Formula; Case; Functional; Remark; Result
bare β-Si3N4(10-10); "N atom (in C6H17HfN3; bonded to 2 C and Hf; one of 2 alike) of reacted Hf(NMe2)4 (split into C6H17HfN3 (on N and Si), H (on N) and C2H6N (on Si)), coverage 0.76 per nm²"; r2SCAN ΔSCF on r2SCAN+rVV10 geometries; "not checked against measurements; other products may be lower"; "N 1s core-level shift with respect to N bound to 2 C and Hf in gas-phase Hf(NMe2)4 0.96 eV; ΔBE_initial(N 1s) relative to N bound to 2 C and Hf in gas-phase TDMAHf 2.14 eV; core-hole screening contribution to the N 1s core-level shift with respect to N bound to 2 C and Hf in gas-phase TDMAH -1.18 eV"
α-cristobalite SiO2(101) with 4.9 single silanols per nm²; "N atom (in C8H24N4Ta; bonded to 2 C and Ta; accepting an H bond from O; one of 4 alike) of the adsorbed product of the step O-H* + Ta(NMe2)5 → O-Ta(NMe2)4* + HNMe2, coverage 0.61 per nm²"; HSE06 ΔSCF on r2SCAN+rVV10 geometries; "not checked against measurements; the product may have lower forms"; shift of the N 1s binding energy relative to N bonded to 2 C and Ta in gaseous Ta(NMe2)5, mean over 5 alike atoms 0.66 eV
4H-SiC(0001), with one OH on each top Si atom; "N atom (bonded to 2 C and Zr; accepting an H bond from O; one of 4 alike) of intact adsorbed Zr(NMe2)4, coverage 1.02 per nm²"; r2SCAN ΔSCF on r2SCAN+rVV10 geometries; "not checked against measurements; an idealized termination; at best metastable, as a reacted form is lower"; "core-level shift (CLS) of N 1s relative to N with 2 C and one Zr as bonded neighbours in the isolated Zr(NMe2)4 molecule -0.21 eV; ΔE_initial(N 1s) relative to N bonded to 2 C and Zr in Zr(NMe₂)₄(g) 0.75 eV; screening contribution to the N 1s binding-energy shift relative to N bonded to 2 C and Zr in tetrakis(dimethylamido)zirconium vapour -0.96 eV"
TiN(111), with a full layer of NH in the places of the next N; "N atom (in C4H12NSi; bonded to 2 C and Si) of the adsorbed product of the step N-H* + SiH2(NEt2)2 → N-SiH2(NEt2)* + HNEt2, coverage 1.08 per nm²"; PBEsol ΔSCF on r2SCAN+rVV10 geometries; "not checked against measurements; an idealized termination; the product may have lower forms; the hole is probably overscreened in this small cell"; core-level N 1s binding-energy shift (relative to N bonded to 2 C and Si in gaseous SiH2(NEt2)2, after adding the adsorbate-free surface's work function) -1.76 eV
clean (-111) face of HfO2 in the monoclinic phase; N atom (bonded to 3 F, and to Hf of the surface) of intact adsorbed NF3, at a coverage of 0.76/nm²; PBEsol ΔSCF on r2SCAN+rVV10 geometries; "not checked against measurements; at best metastable, as a reacted form is lower; less sure, as electrons probably drifted into a level that the hole pulls down"; XPS chemical shift of N 1s vs. N bonded to 3 F in NF3(g) -1.63 eV
Ru(0001)-p(2×2)-O (θ = 1/4, hcp sites); N atom (bonded to 2 H and C, and to Ru of the surface) of intact adsorbed (3-aminopropyl)triethoxysilane, at a coverage of 0.57/nm²; RPBE ΔSCF on r2SCAN+rVV10 geometries; not checked against measurements; core-level N 1s binding-energy shift (relative to N bonded to 2 H and C in gaseous APTES, after adding the adsorbate-free surface's work function) 0.23 eV
clean Cu(111); "N atom (in C6H18N3Sn; bonded to 2 C and Sn; one of 2 alike) of reacted Sn(NMe2)4 (split into C6H18N3Sn (on Cu) and C2H6N (on Cu)), at a coverage of 0.67/nm²"; RPBE ΔSCF on r2SCAN+rVV10 geometries; "not checked against measurements; other products may be lower"; Fermi-referenced nitrogen 1s binding energy plus the adsorbate-free surface's work function, minus the 1s binding energy of nitrogen bonded to 2 C and Sn in gaseous Sn(NMe2)4 -1.19 eV
Si3N4/GaN structure with polar interfaces; "N atom (bonded to 4 Si at 1.77 to 1.96 Å; 3.4 Å from the defect's centre; 3.6 Å into the amorphous Si3N4 from the interface at the Ga face (0001) of GaN) at an N vacancy (charge +3; 5.3 Å into the amorphous Si3N4 from the interface at the N face (000-1) of GaN) in a stack"; HSE06 ΔSCF; "atoms' shifts narrowly missed their lab check; one small model of the interface; includes a wider rearrangement of the stack; includes this model's interface dipole"; N 1s core-level shift relative to the mean binding energy inside defect-free GaN 2.32 eV
bare wurtzite ZnO(10-10) surface; "N atom (in C6H18N3Sn; bonded to 2 C and Sn) of the adsorbed product of the step Sn(NMe2)4 → Sn(NMe2)3* + NMe2*, at a coverage of 0.75/nm²"; PBEsol ΔSCF on r2SCAN+rVV10 geometries; "not checked against measurements; the product may have lower forms"; shift in N 1s binding energy from that of N bonded to 2 C and Sn in tetrakis(dimethylamido)tin(IV) vapour -0.04 eV
SiO2 on the polar faces of GaN; "N atom (bonded to 3 Ga at 1.87 to 1.94 Å and 1 Ge at 2.03 Å; bonded to the added Ge; 1.6 Å into the GaN from the interface at the Ga face (0001) of GaN) at a Ga dangling bond (backed by three N) with Ge in place of the Ga (charge 0; 0.4 Å into the GaN from the interface at the Ga face (0001) of GaN) in a stack"; HSE06 ΔSCF; "atoms' shifts narrowly missed their lab check; one small model of the interface"; N 1s core-level shift relative to the mean binding energy inside defect-free GaN -0.60 eV
Si3N4/Al0.25Ga0.75N structure with polar interfaces; "N atom (bonded to 3 Si at 1.70 to 1.86 Å; 1.9 Å from the defect's centre; 3.6 Å into the amorphous Si3N4 from the interface at the N face (000-1) of Al0.25Ga0.75N) at a Si dangling bond (backed by three N) (charge -1; 5.2 Å into the amorphous Si3N4 from the interface at the N face (000-1) of Al0.25Ga0.75N) in a stack"; HSE06 ΔSCF; "atoms' shifts narrowly missed their lab check; one small model of the interface"; change in the same atom's N 1s binding energy on introducing the defect -1.37 eV
wurtzite GaN; germanium–arsenic defect pair (Ge_Ga–As_N), charge +1, atom: N with 1 Ge at 1.88 Å and 3 Ga at 1.96 to 2.00 Å, 1.9 Å from the defect; r2SCAN ΔSCF; such values missed their lab check; "N 1s core-level shift relative to the perfect crystal 0.87 eV; initial-state contribution to the N 1s core-level shift relative to the perfect crystal 0.95 eV; final-state relaxation contribution to the N 1s BE shift from the perfect-lattice value -0.08 eV"
SiO2 on Si3N4; "N atom (bonded to 3 Si at 1.66 to 1.80 Å; 2.6 Å from the defect's centre; 4.0 Å into the amorphous Si3N4 from the interface) at interstitial O (charge -2; 3.2 Å into the amorphous Si3N4 from the interface) in a stack"; HSE06 ΔSCF; "atoms' shifts narrowly missed their lab check; one small model of the interface; not converged with the cell's size"; nitrogen 1s binding energy minus its average over the interior of the amorphous Si3N4 lacking the defect -1.34 eV
Ir(111)-(2×2)-O (θ = 1/4, fcc sites); "N atom (bonded to 2 C and Ta; N-C 1.45 to 1.46 Å, N-Ta 2.04 Å; one of 2 alike) of intact adsorbed Ta(NMe2)5, at a coverage of 0.98/nm²"; PBEsol ΔSCF on r2SCAN+rVV10 geometries; "not checked against measurements; at best metastable, as a reacted form is lower; the hole is probably overscreened in this small cell"; core-level N 1s binding-energy shift (relative to N bonded to 2 C and Ta in gaseous Ta(NMe2)5, which has several such atoms, after adding the adsorbate-free surface's work function) 0.64 eV
Si(100)-(2×1) with every dimer capped by one OH and one H, the OH groups aligned on one side of the row; "N atom (in C11H24N3Zr; bonded to H, 2 C and Zr) of reacted ZrCp(NMe2)3 (turned into C11H24N3Zr (with H from the slab, on O)), at a coverage of 0.85/nm²"; HSE06 ΔSCF on r2SCAN+rVV10 geometries; "not checked against measurements; the surface is metastable, as it has a lower form; other products may be lower"; N 1s core-level binding-energy shift relative to N bonded to 2 C and Zr in gaseous ZrCp(NMe2)3, averaged over 3 such atoms 1.98 eV
TiO2(001) (anatase, hydroxylated, terminal OH at 4.7 nm⁻²); "N atom (in C8H26N4Zr; bonded to H, 2 C and Zr; donating an H bond to O; one of 2 alike) of reacted Zr(NMe2)4 (turned into C8H26N4Zr (with H2 from the slab, on O)), at a coverage of 0.78/nm²"; r2SCAN ΔSCF on r2SCAN+rVV10 geometries; "not checked against measurements; the real surface's full reconstruction is left out; other products may be lower"; "core-level shift (CLS) of N 1s relative to N with 2 C and one Zr as bonded neighbours in the isolated Zr(NMe2)4 molecule 2.13 eV; ΔE_initial(N 1s) relative to N bonded to 2 C and Zr in Zr(NMe₂)₄(g) 2.58 eV; screening contribution to the N 1s binding-energy shift relative to N bonded to 2 C and Zr in tetrakis(dimethylamido)zirconium vapour -0.45 eV"